Computed values

| crystal | symmetry | theory | mean electron mass [electron masses] |
|---|---|---|---|
| Cs2Cd2SPo2 | C2/m, #12 | mBEEF | 0.19 |